First-principles data

compound	symmetry	case	method	result	experiment
Ag3In3SnSb	Pm	-	PBE+SOC	DOS within ~0.2 eV of E_F 0.376 states/eV per atom	-
CrMnTe2	Pmma	started as Pmma	GGA-PBEsol	DOS within ~0.2 eV of E_F 0.659 states/eV per atom; near-E_F spin polarization -9.11 %; maximum spin magnetic moment on a single atom 3.532 μ_B	-
MoN2Nb	P63/mmc	-	DFT-LDA	DOS within ~0.2 eV of E_F 0.330 states/eV per atom	-
ruthenium (Ru)	Fm-3m	-	GGA-PBE	DOS within ~0.2 eV of E_F 1.056 states/eV per atom; Fermi-surface average of v_F 6.942 10⁵ m/s; G_Hill 188.3 GPa; E_VRH 471.5 GPa; Poisson's ratio from the Hill-averaged bulk and shear moduli 0.252; isotropic aggregate V_P 6.858 km s⁻¹	Ru (P63/mmc): Young's modulus 414 GPa (static), longitudinal speed of sound 6530 m/s; Ru (hcp, P63/mmc): shear modulus 173 GPa, Poisson's ratio 0.25 (298 K, annealed)
Ge5SiSn2	R3m	-	r2SCAN meta-GGA	DOS within ~0.2 eV of E_F 0.028 states/eV per atom	-
AgSiY	P-62m	-	TPSS	DOS within ~0.2 eV of E_F 0.160 states/eV per atom	-
WMoS6	P4/mmm	-	GGA-PBEsol	DOS within ~0.2 eV of E_F 0.619 states/eV per atom	-
CdClNiP	I-4m2	on the lattice of MgNiPCl	RPBE	DOS within ~0.2 eV of E_F 0.720 states/eV per atom	-